TiO₂:Si (rutile, 3 Si_Ti in 8 f.u.), one quasi-random cell, stress-free, space group C2/m, the ideal rutile cell's axes a ≤ b / DFT (LDA) (remark: not checked against measurements; functionals give different space groups) / lattice constant a 4.407 Å / lattice constant b 4.407 Å / lattice constant c 2.841 Å / volume per formula unit 27.59 Å³ / largest deviation of a cell angle from 90° 0.1 degrees
gas-phase reaction AgCl(PMe3) → AgCl + PMe3 / ωB97M-V//PBE0-D3(BJ) in PySCF (remark: not checked against measurements) / bond dissociation enthalpy at 298 K 173.0 kJ/mol
complex of IrH(CO)₃ with BH₂Cl formed when IrCl(CO)₃ and BH₃ exchange ligands in the gas phase, singlet state / r2SCAN-D4//ωB97X-D3(BJ) (remark: not checked against measurements) / enthalpy at 298 K relative to the separated reactants -107.8 kJ/mol
amorphous In-Ga-Zn-O (In:Ga:Zn = 10:1:1), O atom (neighbours In at 2.14 Å (which has 6 O), Zn at 2.15 Å (5 O), In at 2.17 Å (6 O), In at 2.18 Å (4 O); 2.97 Å from the defect) at an O vacancy holding one H (charge 0; as H on metal; the missing O was bonded to 4 In; nearest metals In at 1.9 Å, In at 2.3 Å, Zn at 2.6 Å, In at 2.8 Å and In at 2.9 Å) / LAK on r2SCAN geometries (remark: a learned potential made the glass; it may ionize in a larger cell; this form is never the stable one in HSE06) / net s spin on the atom (in its PAW sphere) 0.005 electrons / net p spin on the atom (in its PAW sphere) 0.061 electrons
one Cu atom replacing In in the vicinity of the bixbyite-type In₂O₃(001)/amorphous Al₂O₃ interface, 3.7 Å deep in bixbyite-phase In₂O₃, relative to interface 1 / TASK (remark: one site in one model; shallow levels aren't counted) / stable charge with the Fermi level at the VBM of bixbyite In2O3 0.00 e / stable charge with the Fermi level at the CBM of bixbyite In2O3 -1 e
amorphous In-Ga-Zn-O (In:Ga:Zn = 1:1:4), Zn atom (neighbours O at 1.93, 1.95, 2.01 and 2.19 Å; nearest metal Zn at 2.70 Å; 2.62 Å from the defect) at interstitial H (charge 0; as H on metal; nearest metals Zn at 1.8 Å, Zn at 2.0 Å, In at 2.4 Å, Zn at 2.6 Å and In at 3.0 Å) / HSE06 on r2SCAN geometries (remark: a learned potential made the glass; the structure isn't a minimum in HSE06; this form is never the stable one in HSE06) / net s spin on the atom (in its PAW sphere) -0.003 electrons / net p spin on the atom (in its PAW sphere) -0.003 electrons / net d spin on the atom (in its PAW sphere) 0.002 electrons
RP-phase Sr₂TiO₄ co-doped with 1 K at the Sr site and 1 Ta at the Ti site per 4 f.u., energetically preferred among the configurations studied, mechanically free, space group No. 25 (Pmm2) / DFT (PBEsol) (remark: not checked against measurements) / lowest zone-center optical phonon (28-atom cell, no LO-TO splitting) 49 cm-1 / highest zone-center optical phonon (28-atom cell, no LO-TO splitting) 886 cm-1
gas-phase reaction Al(Me-amd)(CH3)2 → AlH(CH3)2 + CH3NC(CH3)NCH2, Me-amd: N,N'-dimethylacetamidinate / PBE0-D3(BJ)//ωB97M-V (remark: the same calculation in ωB97M-V missed its lab check on main-group barriers; the saddle lies below the separated products; a bond opens before this saddle, over an unknown barrier) / activation enthalpy at 298 K (one step) 198.7 kJ/mol